CrIr2Pd(11-20) surface (No. 166), t_film = 5.4 Å by DFT-PBEsol → density of states within about 0.2 eV of the Fermi energy 1.151 states/eV per atom
D023 ZrAl3(100) surface (No. 139), t_film = 6.0 Å by DFT-PBEsol → density of states within about 0.2 eV of the Fermi energy 0.705 states/eV per atom
Co6Ni3Cu(010) surface (No. 38), t_film = 12.3 Å by HSEsol (remark: doubtful: the run may have ended in a false, metastable or unconverged electronic or spin state) → density of states within about 0.2 eV of the Fermi energy 0.203 states/eV per atom, spin polarization ratio near the Fermi energy -3.96 %, maximum local spin moment 2.297 μ_B
Ti4Ru (R-3m), (10-10) surface, 5.1 Å film by DFT-PBEsol → density of states within about 0.2 eV of the Fermi energy 1.655 states/eV per atom
Y5NiAu4 (No. 123) by DFT-PBEsol → density of states within about 0.2 eV of the Fermi energy 0.662 states/eV per atom
Ta3Ru(110) surface (No. 225), t_film = 4.5 Å by TASK (remark: doubtful) → density of states within about 0.2 eV of the Fermi energy 0.701 states/eV per atom
RuZn2Si, (10-10) film, about 10 Å thick (on the ordered crystal's own axes), with Rh for the outermost Ru by DFT (r2SCAN) (remark: doubtful) → density of states within about 0.2 eV of the Fermi energy 0.313 states/eV per atom
B2 GdCu(110) surface, t_film = 9.7 Å by hybrid DFT (HSE06) → density of states within about 0.2 eV of the Fermi energy 0.635 states/eV per atom, spin polarization ratio near the Fermi energy 7.23 %, maximum local spin moment 7.241 μ_B
NbW2Mo (No. 225) by hybrid DFT (HSE06) → density of states within about 0.2 eV of the Fermi energy 0.323 states/eV per atom, ⟨v_F⟩ 9.297 10⁵ m/s
Rh8Al (I4/mmm), (110) surface, 17.0 Å film by DFT-PBEsol → density of states within about 0.2 eV of the Fermi energy 1.476 states/eV per atom
TiTaMn(110) surface (No. 107), t_film = 10.7 Å by HISS → density of states within about 0.2 eV of the Fermi energy 0.479 states/eV per atom
Rb2RuCl5Br(100) surface (No. 107), t_film = 7.0 Å by WC → density of states within about 0.2 eV of the Fermi energy 0.751 states/eV per atom, spin polarization ratio near the Fermi energy -100 %, maximum local spin moment 1.411 μ_B
ZrIr2Si, film, in (001) orientation,, approximately 10 Å thick, indexed in the unit cell of the ordered structure by DFT (LDA) → density of states within about 0.2 eV of the Fermi energy 0.648 states/eV per atom
Ru2CuAl3(001) surface (No. 51), t_film = 12.6 Å by DFT (r2SCAN) → density of states within about 0.2 eV of the Fermi energy 0.590 states/eV per atom
PdNiCu4(110) surface (No. 123), t_film = 9.4 Å by hybrid DFT (HSE06) (remark: doubtful) → density of states within about 0.2 eV of the Fermi energy 0.243 states/eV per atom
Cu5Al4(110) surface (No. 139), t_film = 16.7 Å by HISS → density of states within about 0.2 eV of the Fermi energy 0.266 states/eV per atom
LaNi2BiAs (No. 129) by WC (remark: doubtful) → density of states within about 0.2 eV of the Fermi energy 0.457 states/eV per atom
RhTeS2 (R-3m) by r2SCAN+D3(BJ)-ATM+SOC → density of states within about 0.2 eV of the Fermi energy 0.288 states/eV per atom, ⟨v_F⟩ 6.164 10⁵ m/s
AuAg3In8(111) surface (No. 221), t_film = 7.6 Å by hybrid DFT (HSE06) (remark: doubtful) → density of states within about 0.2 eV of the Fermi energy 0.234 states/eV per atom
Y2Sb, film, in (001) orientation,, approx. thickness 8 Å, Sc instead of the outermost Y by LDA+U → density of states within about 0.2 eV of the Fermi energy 1.029 states/eV per atom
HfTaGe (No. 139) by SOGGA → density of states within about 0.2 eV of the Fermi energy 0.423 states/eV per atom
Nb7Ru (I4/mmm), (100) surface, 9.1 Å film by DFT-PBEsol → density of states within about 0.2 eV of the Fermi energy 0.965 states/eV per atom
marcasite-type NiSe2 (Pnnm), (100) surface, 9.7 Å film by DFT-PBEsol → density of states within about 0.2 eV of the Fermi energy 0.721 states/eV per atom
SrZn2As2 (I4/mmm) by DFT-PBEsol → density of states within about 0.2 eV of the Fermi energy 0.029 states/eV per atom